First-principles data

With PBEsol ΔSCF on r2SCAN+rVV10 geometries, we obtain for a C atom (in C9H21O3Ti; bonded to H, O and 2 C; one of 3 alike) of the adsorbed product of the step O-H* + Ti(OiPr)4 → O-Ti(OiPr)3* + iPrOH on hydroxylated monoclinic HfO2(-111), with 2.3 terminal OH and 2.3 bridging OH per nm² (coverage 0.76 per nm²) (remark: not checked against measurements; the product may have lower forms) a core-level C 1s binding-energy shift (relative to C bonded to H, O and 2 C in gaseous Ti(OiPr)4) of -0.47 eV.

Calculations on the gas-phase ligand exchange SiH(N(CH3)2)3 + Al(CH3)3 → Si(CH3)(N(CH3)2)3 + AlH(CH3)2 with ωB97M-V//ωB97X-D3(BJ) (remark: not checked against measurements) yield a reaction enthalpy at 298 K of -3.7 kJ/mol, a Gibbs energy of reaction at 100 °C and 1 bar of -2.8 kJ/mol, a Gibbs energy of reaction at 200 °C and 1 bar of -2.9 kJ/mol, a Gibbs energy of reaction at 300 °C and 1 bar of -3.1 kJ/mol and a Gibbs energy of reaction at 400 °C and 1 bar of -3.4 kJ/mol.

Calculations on the gas-phase dissociation MoCl(OMe)⁺ → MoCl + OCH3⁺ (rearranged) with ωB97M-V//ωB97X-D3(BJ) (remark: not checked against measurements) yield a dissociation energy at 0 K of 3.23 eV.

Calculations on an In₂S₃ monolayer (α-In₂Se₃ prototype) (-2% isotropic in-plane strain, all dipoles reversed in unison, cell fixed along the path) with r2SCAN+rVV10 (remark: not checked against measurements) yield a switching barrier of 12.33 meV per 5-atom cell.

Calculations on an H on metal at an O vacancy holding two H (charge +2) in amorphous In-Ga-Zn oxide (In:Ga:Zn = 1:3:2) with LAK on r2SCAN geometries (remark: such values missed their lab check, which had only other elements; a learned potential made the glass; some sites include a lasting rearrangement of the glass) yield a size of the quadrupole coupling C_Q of ²H (mean over 6 sites) of 0.071 MHz, a size of the quadrupole coupling C_Q of ²H (lowest of 6 sites) of 0.032 MHz, a size of the quadrupole coupling C_Q of ²H (highest of 6 sites) of 0.108 MHz and a scatter (1σ) of the size of the quadrupole coupling C_Q of ²H (over 6 sites) of 0.026 MHz.

With r2SCAN-D4//ωB97X-D3(BJ), we obtain for the gas-phase dissociative electron attachment e⁻ + Rh(C5Me5)(cod) → Rh(cod)⁻ + C5Me5 (cod: 1,5-cyclooctadiene) (remark: not checked against measurements; a ground state's spin is unsure) a thermochemical threshold energy at 0 K of 3.71 eV.

With r2SCAN+rVV10, we obtain for a gain peak (mostly the O-H stretch of weakly hydrogen-bonded OH bonded to Ge; the higher in wavenumber of 2 such) in the infrared difference spectrum (after less before, reacting groups only, field normal to the surface, 20 cm-1 line width) of the step O-H* + SiMe3(NMe2) → O-SiMe3* + HNMe2 on dimerized Ge(100)-(2×1) slab with one Ge–OH and one Ge–H bond per dimer (all Ge–OH on the same side of the row) (computational cell 1.3 nm² in area) (remark: the product may have lower forms) a harmonic wavenumber of 3683 cm-1.

Calculations on atomic N adsorbed on amorphous SiO2 with 2.1 OSiMe3 and 2.1 OH per nm² (coverage 0.69 per nm², reacted: CH3N (with CH3 from the surface, on Si)) with HSE06-D3//r2SCAN+rVV10 (remark: not checked against measurements; one small patch, and a learned potential made the glass; the surface is metastable, as it has a lower form; other products may be lower) yield a reactive adsorption energy from the gas (negative if exothermic) of -3.31 eV.